First-principles data

compound & symmetry & method & result \\
\hline
Ac2O4TeTh & P4/mmm & r2SCAN & electron band mass 0.60 m_0 \\
NaSnCl3 & R3c & r²SCAN+rVV10 & magnetization M 0.00 μB per atom \\
BPt4 & Pmma & time-dependent LDA & main EELS peak energy (TDDFT) 31.3 eV \\
Ca2GaNbO6 & R3 & HSE06 & calculated E_gap 5.36 eV \\
NaPaO3 & R3c & HSE06 & calculated E_gap 5.15 eV \\
wulfenite (PbMoO4) & I41/a & HSE06 & magnetization M 0.00 μB per atom \\
LiNbO4Rb2 & Cmc21 & r2SCAN & crystal density 3.77 g/cm^3; energy above the lowest-energy combination of other phases 7 meV per atom; cohesive energy of the solid 5.05 eV/atom \\
Cs4F3PbSb & P3m1 & HSE06 with spin-orbit coupling & fraction of the CBM spin texture along a single axis (HSE06) 50 %; spin splitting at the bottom of the conduction band with the HSE06 hybrid functional 14 meV; HSE06 band-gap energy (SOC included) 0.61 eV; HSE06 spin-splitting energy ΔE at the VBM 0.000 meV; Rashba parameter at the conduction band minimum (HSE06) 0.93 eV Å; HSE06 k-linear spin-splitting coefficient at the VBM 0.00 eV Å \\